Simulation summary

Within r²SCAN+rVV10, HexSH adsorbed on α-cristobalite SiO2(101) with 2.4 OSiMe3 and 2.4 OH per nm² (undissociated, 0.61 molecules/nm²) (remark: one of several forms of this termination) is found to have an energy cost of deforming the surface to its adsorbed geometry of 0.13 eV, an adsorbate distortion energy of 0.04 eV, an adsorbate-surface interaction energy E_int at the adsorbed geometry of -0.80 eV and a non-local dispersion part of the adsorption energy of -0.43 eV.